Relaxed structures from a DFT study of the aqueous cleavage of the Ge-H bond of Ge(GeH3)3-H (a cluster model of germanium) by water (helped by NH3); 3 further explicit waters

They can include metastable forms and fragments. Learned potentials proposed many of the starting structures.

The reactants' complex (4 Ge, 21 H, 1 N and 4 O atoms, singlet), relaxed in B3LYP-D4 in a continuum of water:
30
pbc="F F F"
Ge -1.26 -0.469 -3.231
Ge 0.721 0.594 -2.278
Ge 0.172 2.734 -1.249
Ge 1.875 -0.88 -0.719
H 1.7 0.876 -3.447
O -1.515 -2.724 -0.133
N 1.722 1.452 2.305
O -0.47 -2.753 2.52
O -0.557 0.058 2.758
O -2.122 -0.14 0.527
H -1.539 0.092 -4.644
H -1.059 -1.994 -3.356
H -2.51 -0.216 -2.367
H 1.392 3.317 -0.501
H -0.971 2.572 -0.225
H -0.279 3.763 -2.308
H 3.258 -0.295 -0.351
H 1.075 -1.072 0.578
H 2.098 -2.268 -1.358
H -0.834 -2.726 -0.822
H -1.734 -1.767 0.003
H 0.295 0.595 2.614
H 1.646 2.023 1.46
H 2.508 0.815 2.155
H -0.46 -1.782 2.662
H -0.983 0.44 3.54
H -1.558 0.005 1.328
H 1.995 2.082 3.063
H -1.82 0.516 -0.119
H -0.785 -2.848 1.596

The products' complex (4 Ge, 21 H, 1 N and 4 O atoms, singlet), relaxed in B3LYP-D4 in a continuum of water:
30
pbc="F F F"
Ge -2.038 -0.197 -2.128
Ge -0.574 1.089 -0.657
Ge -1.781 2.63 0.809
Ge 1.274 2.143 -1.862
H 1.469 -2.268 2.032
O 0.276 -3.706 -1.056
N 1.168 0.945 2.689
O 0.196 -0.188 0.439
O -1.358 -2.367 0.826
O 2.075 -1.528 -0.982
H -2.677 0.748 -3.167
H -1.234 -1.281 -2.872
H -3.164 -0.88 -1.324
H -0.8 3.473 1.65
H -2.654 3.585 -0.03
H -2.695 1.839 1.768
H 1.986 1.114 -2.768
H 2.308 2.71 -0.866
H 0.759 3.298 -2.746
H 0.956 -3 -1.131
H -0.366 -3.327 -0.416
H 0.605 0.698 3.507
H 2.131 0.672 2.902
H 1.156 1.965 2.622
H 1.429 -1.008 -0.435
H 0.575 0.231 1.286
H -2.218 -2.141 0.44
H -0.819 -1.538 0.735
H 2.168 -1.012 -1.797
H 1.847 -2.701 2.53
